DFT results

With r2SCAN, we obtain for the Σ73 (661)[1-10] symmetric tilt grain boundary in fcc Cu (remark: may include another fault beside the boundary) a nearest-neighbour Cu–Cu spacing (minimum) of 2.37 Å.